gaseous SbCl3(PH3), name: trichloro(phosphine)antimony / r²SCAN-D4//ωB97X-D3(BJ) (remark: not checked against measurements; DFT may falsely share the charge between the ion's pieces) / IE_ad (cation made up of loosely associated fragments): 8.79 eV
gaseous SnF3(C2H4), name: (ethylene)trifluorotin / ωB97M-V//ωB97X-D3(BJ) (remark: not checked against measurements) / AIE: 8.05 eV